DFT results

r2SCAN+rVV10 run on tetragonal tungstia (P4/nmm), neutral vacancy on the oxygen sublattice (V(O)) (next to 1 W), cell size N_atoms = 32 finished: calculated largest spacing between adjacent energy levels near the Fermi level = 0.940 eV, calculated E_LUMO − E_HOMO = 0.000 eV [experiment: undoped WO3 (P21/c): band gap 2.6 eV]
GFN1-xTB (tight binding) run on Ge3Si11 (R3m) finished: calculated largest spacing between adjacent energy levels near the Fermi level = 0.399 eV, calculated E_LUMO − E_HOMO = 0.399 eV
r2SCAN+D3(BJ)-ATM run on thortveitite-type YPS, neutral vacancy on the yttrium sublattice (V(Y)), cell size N_atoms = 33 finished: calculated largest spacing between adjacent energy levels near the Fermi level = 5.205 eV, calculated E_LUMO − E_HOMO = 0.204 eV
PBE0@PBE run on Bi2InSbTe6, neutral vacancy on the tellurium sublattice (V(Te)) (next to 1 Bi and 2 Sb) in a sheet, cell size N_atoms = 20 (remark: doubtful) finished: calculated largest spacing between adjacent energy levels near the Fermi level = 0.923 eV
HSE06@PBE run on m-hafnium(IV) oxide, neutral vacancy on the oxygen sublattice (V(O)) (3-fold site), cell size N_atoms = 24 finished: calculated largest spacing between adjacent energy levels near the Fermi level = 3.617 eV, calculated E_LUMO − E_HOMO = 1.901 eV [experiment: undoped HfO2 (monoclinic, P21/c): band gap 5.7 eV]
HSE06@PBE run on monoclinic silicon(IV) oxide (C2), substitutional nitrogen impurity at the oxygen site (N(O)) (site 3 of 8), x_N = 12.5% finished: calculated largest spacing between adjacent energy levels near the Fermi level = 3.662 eV, calculated E_LUMO − E_HOMO = 2.725 eV, total spin moment per cell = 1 μ_B, largest on-site spin moment = 0.289 μ_B [experiment: undoped SiO2 (hexagonal, P3121): band gap 8.9 eV (direct)]
mBJ run on trigonal HgZn3Te4 (P3m1) finished: calculated largest spacing between adjacent energy levels near the Fermi level = 1.220 eV, calculated E_LUMO − E_HOMO = 1.220 eV
HSE06@PBE run on hexagonal lithium borocarbide (P63/mmc) finished: calculated largest spacing between adjacent energy levels near the Fermi level = 1.766 eV, calculated E_LUMO − E_HOMO = 1.766 eV
PBEsol run on orthorhombic GeSi3 (Pmma), substitutional phosphorus impurity at the germanium site (P(Ge)), x_P = 25% finished: calculated largest spacing between adjacent energy levels near the Fermi level = 0.374 eV, calculated E_LUMO − E_HOMO = 0.000 eV
HSE06@PBE run on orthorhombic Mg3HgS2Se2 (Pmm2), neutral sulfur-on-selenium antisite (S(Se)) (next to 2 Hg and 2 Mg), cell size N_atoms = 32 finished: calculated largest spacing between adjacent energy levels near the Fermi level = 2.314 eV, calculated E_LUMO − E_HOMO = 2.314 eV
PBEsol run on tetragonal bismuth oxyselenide (I4/mmm), neutral interstitial hydrogen (H(i)), cell size N_atoms = 25 finished: calculated largest spacing between adjacent energy levels near the Fermi level = 0.549 eV, calculated E_LUMO − E_HOMO = 0.000 eV
HSE06@PBE run on LiInAsCl (R3m), I substituting for Cl, 1 in 7 finished: calculated largest spacing between adjacent energy levels near the Fermi level = 1.520 eV, calculated E_LUMO − E_HOMO = 1.520 eV
LAK run on trigonal Cd3S2Se (P3m1) finished: calculated largest spacing between adjacent energy levels near the Fermi level = 1.400 eV, calculated E_LUMO − E_HOMO = 1.400 eV
PBE+D3(BJ) run on α-trigermanium tetranitride, substitutional silicon impurity at the germanium site (Si(Ge)) (site 2 of 2), 1/12 substitution finished: calculated largest spacing between adjacent energy levels near the Fermi level = 2.487 eV, calculated E_LUMO − E_HOMO = 2.487 eV
r2SCAN+D3(BJ)-ATM run on trigonal Al4Se3S (P3m1) finished: calculated largest spacing between adjacent energy levels near the Fermi level = 1.477 eV, calculated E_LUMO − E_HOMO = 1.477 eV
HSE06@PBE run on rhombohedral MgCdSe2 (R3m) finished: calculated largest spacing between adjacent energy levels near the Fermi level = 2.137 eV, calculated E_LUMO − E_HOMO = 2.137 eV
PBEsol run on TlPbPS4 (Pnma), As substituting for P, 1 in 4 (remark: doubtful) finished: calculated largest spacing between adjacent energy levels near the Fermi level = 1.516 eV
PBEsol run on PbSnF4 (C2221), Al substituting for Sn, 1 in 4 (remark: doubtful: the moment doesn't fit the electron count, so bands are partly filled on this k-mesh) finished: calculated largest spacing between adjacent energy levels near the Fermi level = 2.459 eV, calculated E_LUMO − E_HOMO = 0.000 eV [experiment: undoped PbSnF4 (fluorite, Fm-3m): band gap 3.5 eV (quenched to room temperature)]
PBEsol run on tetragonal K3TaNb2O9 (P4mm), neutral vacancy on the potassium sublattice (V(K)) (site 1 of 3), cell size N_atoms = 30 finished: calculated largest spacing between adjacent energy levels near the Fermi level = 1.595 eV, calculated E_LUMO − E_HOMO = 0.000 eV
r2SCAN+rVV10 run on 2H-SnS2 (P-3m1), Sb substituting for Sn, under -1.6% of biaxial strain in the (0001) plane, 1 in 18 finished: calculated largest spacing between adjacent energy levels near the Fermi level = 1.200 eV, calculated E_LUMO − E_HOMO = 0.000 eV [experiment: undoped SnS2 (berndtite, P-3m1): band gap 2.1 eV]
PBE run on cubic Ti4Co4SbAs3 (P-43m), substitutional niobium impurity at the titanium site (Nb(Ti)) (site 1 of 2), 1/8 substitution finished: calculated largest spacing between adjacent energy levels near the Fermi level = 1.162 eV, calculated E_LUMO − E_HOMO = 0.000 eV
r2SCAN run on ilmenite-type LiAsO3 (R-3), N substituting for O, 1 in 24 finished: calculated largest spacing between adjacent energy levels near the Fermi level = 2.169 eV, calculated E_LUMO − E_HOMO = 2.169 eV
PBEsol run on triclinic In3Ga2AlP6 (P1), substitutional tin impurity at the indium site (Sn(In)) (site 1 of 2), 1/9 substitution finished: calculated largest spacing between adjacent energy levels near the Fermi level = 1.042 eV, calculated E_LUMO − E_HOMO = 0.000 eV
PBEsol run on trigonal WMoSe2Te2 (P3m1) finished: calculated largest spacing between adjacent energy levels near the Fermi level = 0.505 eV, calculated E_LUMO − E_HOMO = 0.505 eV